Computed values

Calculations on Al at an interstitial site in zincblende indium phosphide with DD-RSH-CAM yield a minimum Al–P interatomic distance in charge state +3 of 2.42 Å and a minimum Al–P interatomic distance in charge state +1 of 2.44 Å.